First-principles data

Nb2W [I4/mmm], (001) surface, 9.7 Å film
functional: SG4
work function: 3.79 eV

K2BaMnV2O8 [P-3m1, #164], neutral vanadium vacancy, 28 atoms per supercell
functional: HSE
remark: doubtful: the result may have an error that comes from the set-up or the analysis
largest spin moment on one atom: 2.700 μB

HfNbMnCo (110) surface [F-43m, #216], thickness t = 8.7 Å
functional: GGA-PBEsol
work function: 4.35 eV

NbW3Se8 [Pmm2], As substituting for Se (site 2 of 4), 1 in 16
functional: r²SCAN+D3(BJ)
density of states within about 0.4 eV of the Fermi level: 0.382 states/eV per atom

Mn2Au10AlIn [I4/mmm, #139]
functional: GGA-PBEsol
formation energy: -0.06 eV/atom

InGa5Se5S [Cm, #8], 2D form, 1 layer thick
functional: HSE06+D3
remark: doubtful
ionization potential: 6.31 eV

Ga2AlP3 [Cm, #8], neutral Ga vacancy (site 4 of 4), 36 atoms per supercell
functional: HSE
remark: doubtful: the moment doesn't fit the electron count, so bands are partly filled on this k-mesh
theoretical widest gap near the Fermi level: 1.313 eV
theoretical gap between filled and empty levels: 0.000 eV
net spin moment of the cell: 1.5 μB
largest spin moment on one atom: 0.394 μB

Mg4In5Ga [P4/mmm]
functional: r²SCAN
remark: doubtful: the k-mesh, or the interpolation on it, may be too coarse
lattice constant a: 3.239 Å
lattice constant c: 21.52 Å

La5Ag2Zn [I4/mcm], neutral La-on-Ag antisite, 32-atom cell, from the pure elements
functional: AM05
remark: doubtful: it includes the strain energy of another functional's geometry
formation energy: 0.54 eV

AuAg5Te8 [I-4], neutral Au-on-Ag antisite (next to 4 Te), 28-atom cell, from the pure elements
functional: GGA-PBEsol
formation energy: 0.20 eV

BeHg3S4 [P-43m, #215]
functional: HSE
lattice constant a: 5.646 Å
density: 6.819 g/cm³
mean distance to the nearest neighbour: 2.301 Å
mean distance from Be to its 4 nearest neighbours: 2.145 Å

SiSn [I-4m2], Mg substituting for Sn (next to 4 Sn), 1 in 25
functional: GGA-PBEsol
density of states within about 0.4 eV of the Fermi level: 0.158 states/eV per atom

Zr4GeC2As [P-6m2], (11-20) surface, 8.4 Å film
functional: r²SCAN+D3(BJ)
density of states within about 0.2 eV of the Fermi level: 0.360 states/eV per atom

Hf3S2SeTe3 [P31m, #157], 2D form, 2 ML
functional: HSE06+D3(BJ)
theoretical band gap: 0.41 eV

CuZnAs (11-20) surface [P63mc, #186], thickness t = 4.1 Å
functional: r²SCAN
surface energy: 0.49 J/m2

Bi4Te3S3 [Pmn21, #31]
functional: r²SCAN+D3(BJ)
hole mass (harmonic mean over directions): 0.776 m_e
energy of mixing from Bi2S3 and Bi2Te3 in the Pnma structure: 55.34 meV/atom

LaFe2AlO6 (100) surface [Imm2, #44], thickness t = 8.4 Å
functional: r²SCAN
magnetic moment: 1.00 μB/atom

Be2SnSiAs4 [I-4, #82]
functional: PET-MAD-S 1.6 (machine-learned potential)
shear modulus (Hill average): 48.97 GPa
Young's modulus (Hill average): 119.1 GPa
elastic constant C11: 116.3 GPa
elastic constant C12: 45.75 GPa
elastic constant C13: 47.08 GPa
elastic constant C33: 117.7 GPa

ilmenite NiTiO3 [R-3], (11-20) surface, 5.0 Å film
functional: PET-OMat-S (machine-learned potential)
remark: not the ground state
surface energy: 1.28 J/m2

PrO [Fm-3m], La substituting for Pr, 1 in 16
functional: GGA-PBEsol
substitution energy: 0.25 eV

La2YRhPd2Sn3 (010) surface [Amm2, #38], thickness t = 13.1 Å
functional: HISS
theoretical band gap: 0.00 eV

Y2C3N6 [C2/m, #12], Mn substituting for Y, 1 out of 6
functional: PBEsol+DMFT
largest lasting moment of a d shell in the paramagnet: 4.043 μB
largest instantaneous moment of a d shell: 4.133 μB

FeSi2 [P4/mmm], Ta substituting for Fe, 1 in 8
functional: GGA-PBEsol
substitution energy: 2.73 eV

Bi2S3 [P-1, #2]
functional: vdW-DF-cx
theoretical widest gap near the Fermi level: 0.671 eV
theoretical gap between filled and empty levels: 0.671 eV
experimental value: Bi2S3 (Pnma): band gap = 1.3 eV (298 K)